{"compound": "Bi3InO", "space_group": "Pm-3m", "method": "DFT-HSE06", "DOS within ~0.2 eV of EF [states/eV per atom]": 0.636}
{"compound": "tetragonal GdZn2Al2 intermetallic", "space_group": "I4/mmm, #139", "method": "DFT-r2SCAN", "DOS within ~0.2 eV of EF [states/eV per atom]": 0.248, "degree of spin polarisation around EF [%]": -24.26, "G_VRH [GPa]": 55.59, "E_VRH [GPa]": 137.7, "C11 [GPa]": 153.9, "C12 [GPa]": 39.70}
{"compound": "cubic Rh2CuAl intermetallic", "space_group": "Fm-3m, #225", "method": "DFT-HSE06", "DOS within ~0.2 eV of EF [states/eV per atom]": 0.477, "⟨vF⟩ [10⁵ m/s]": 7.076}
{"compound": "trigonal MgBeSbH", "space_group": "P3m1, #156", "method": "LAK", "DOS within ~0.2 eV of EF [states/eV per atom]": 0.108}
{"compound": "rhombohedral Al3BSb4", "space_group": "R3m, #160", "method": "r2SCAN+rVV10", "DOS within ~0.2 eV of EF [states/eV per atom]": 0.029}
{"compound": "hexagonal Zr3Rh2In3 intermetallic", "space_group": "P-62m, #189", "method": "TM", "DOS within ~0.2 eV of EF [states/eV per atom]": 0.445}
{"compound": "tetragonal Hf2Zr2CN3", "space_group": "P4/mmm, #123", "method": "DFT-PBEsol", "DOS within ~0.2 eV of EF [states/eV per atom]": 0.274, "G_VRH [GPa]": 175.3, "E_VRH [GPa]": 432.2, "C11 [GPa]": 588.9, "C12 [GPa]": 110.6, "C13 [GPa]": 108.3}
{"compound": "FeB-type LaSi", "space_group": "Pnma", "method": "DFT (LDA)", "DOS within ~0.2 eV of EF [states/eV per atom]": 0.884}
{"compound": "cubic Pd7Fe intermetallic", "space_group": "Fm-3m, #225", "method": "DFT-PBEsol", "DOS within ~0.2 eV of EF [states/eV per atom]": 1.279, "degree of spin polarisation around EF [%]": -35.64, "G_VRH [GPa]": 71.88, "E_VRH [GPa]": 192.8, "C11 [GPa]": 259.5, "C12 [GPa]": 172.8}
{"compound": "tetragonal TiAu2 intermetallic", "space_group": "I4/mmm, #139", "system": "biaxial ε∥ = +1.2%, (100) plane", "method": "DFT (LDA)", "DOS within ~0.2 eV of EF [states/eV per atom]": 0.729, "⟨vF⟩ [10⁵ m/s]": 1.933, "degree of spin polarisation around EF [%]": 18.32, "largest atomic spin magnetic moment [μB]": 0.258}
{"compound": "Ni3Ag2Bi", "space_group": "P-6m2", "system": "on the lattice of Ni3In2Bi", "method": "DFT (LDA)", "DOS within ~0.2 eV of EF [states/eV per atom]": 0.808}
{"compound": "tetragonal Ti3Ir2Pt intermetallic", "space_group": "P4/mmm, #123", "system": "biaxial ε∥ = +2.4%, (001) plane", "method": "DFT-HSE06", "DOS within ~0.2 eV of EF [states/eV per atom]": 0.795, "ΔE vs. the undeformed cell [meV per atom]": 18.38, "mean biaxial stress (tension positive) [GPa]": 7.722}